{"formula": "trigonal Ta2VN3", "sg": "P3, No. 143", "xc": "PET-OMAD-S (machine-learned potential)", "E_f [eV atom⁻¹]": -1.27}
{"formula": "orthorhombic Al2CO", "sg": "Ima2, No. 46", "xc": "HSEsol", "theoretical largest energy gap near the Fermi level [eV]": 0.522, "theoretical gap between the highest occupied and lowest unoccupied levels [eV]": 0.522}
{"formula": "monoclinic TaNb2CN2", "sg": "C2, No. 5", "case": "biaxially strained by +2.4% in the ordered crystal's own (100) plane", "xc": "LDA", "mean density of states in a window of roughly ±0.4 eV centred on E_F [states/eV per atom]": 0.409}
{"formula": "orthorhombic Ge5Si", "sg": "Imm2, No. 44", "case": "substitutional B impurity at the Si site (BSi), dopant: B, 20%", "xc": "GGA-PBE", "a [Å]": 3.990, "b-axis lattice constant [Å]": 11.99, "unit-cell edge length c [Å]": 5.667, "average bond length at the dopant site (4 nearest neighbors) [Å]": 2.148, "per-atom volume change ΔV/V_0 [%]": -2.998}
{"formula": "nitratine (NaNO3)", "sg": "R-3c, No. 167", "case": "substitutional Ca impurity at the Na site (CaNa), substituted fraction x = 1/8", "xc": "PET-OMat-S (machine-learned potential)", "energy of substitution [eV]": -1.95}
{"formula": "orthorhombic W3Al5", "sg": "Pmmm, No. 47", "xc": "revTPSS", "mean density of states in a window of roughly ±0.4 eV centred on E_F [states/eV per atom]": 0.522}
{"formula": "monoclinic TiMo2SnS8", "sg": "C2/m, No. 12", "xc": "LDA", "mean density of states in a window of roughly ±0.4 eV centred on E_F [states/eV per atom]": 0.503}
{"formula": "trigonal MgBe3O4(11-20) surface", "sg": "P3m1, No. 156", "case": "7.2 Å thick film", "xc": "LDA", "IP [eV]": 6.32}